| Compound | Method | log10 of the specific contact resistivity in Ω·cm² |
|---|---|---|
| a-Ti0.50(Si,Ge)0.50/Si0.5Ge0.5 (wide contact sample 3, dopant: Ga on Ge, plane 5, site 5, NN: 3 Ge, 1 Si) | a tunnelling model on r2SCAN (VASP, relaxed, force limit: 0.01) | -9.26 |
| As for Si in plane 1 (site 1, with 4 Si as neighbours) at a contact of amorphous Ti0.33Si0.67 on Si, sample 2 | a tunnelling model on r2SCAN (our DFT code, unrelaxed) | -9.31 |
| Sb substituting for Si in plane 5 (site 3, 4 Si neighbors) at the a-Ti0.50Si0.50/Si interface, wide sample 3 | a tunnelling model on r2SCAN (VASP, relaxed) | -9.49 |
| P-doped a-Ti0.50(Si,Ge)0.50/Si0.5Ge0.5 contact sample 12 (dopant on Si site 2, plane 3, coordination: 2 Ge + 2 Si) | a tunnelling model on r2SCAN (our DFT code, unrelaxed) | -9.46 |
| Se-doped a-Ti0.33(Si,Ge)0.67/Si0.5Ge0.5 contact sample 4 (dopant on Si site 2, plane 4, coordination: 3 Ge + 1 Si) | a tunnelling model on r2SCAN (VASP, relaxed) | -9.43 |
| S_Ge defect coordinated to 1 Ti and 4 Ge at site 3 in plane 2 of Ge/a-Ti0.50Ge0.50 junction sample 2 | a tunnelling model on r2SCAN (VASP, relaxed) | -9.49 |
| In dopant occupying Si site 10 in the amorphous Ti0.50Si0.50 contact film on Si (wide sample 10, neighboring atoms: 4 Ti and 3 Si) | a tunnelling model on HSE06+SOC (our DFT code) | -8.48 |
| atom of phosphorus inserted among 3 Ti and 3 Si neighbours in a void of the amorphous Ti0.50Si0.50 contact film on Si (sample no. 23, site no. 1) | a tunnelling model on r2SCAN (VASP, relaxed) | -9.17 |
| Ga for Si in the film (site 6, with 7 Ti as neighbours) at a contact of amorphous Ti0.50Si0.50 on Si, sample 15 | a tunnelling model on r2SCAN (our DFT code, on VASP's structure) | -8.95 |
| phosphorus dopant replacing silicon at site 2 of atomic plane 4 (coordinated by 4 Si) at the interface between silicon and amorphous Co0.50Si0.50, sample 1 | a tunnelling model on HSE06+SOC | -9.27 |